With HISS, we obtain for oxygen vacancy with incorporated fluorine near the interface between amorphous SiO<sub>2</sub> and the amorphous InGaZnO<sub>4</sub> beneath it (2.2 Å into the amorphous InGaZnO4 from interface 1) (remark: one site in one model; a lower structure may be missing; not checked against measurements) a binding energy (positive if bound) relative to a free F atom (Fermi level at the VBM of amorphous InGaZnO4) of 2.31 eV and a binding energy (positive if bound) relative to a free F atom (Fermi level at mid-gap of amorphous InGaZnO4) of 4.08 eV.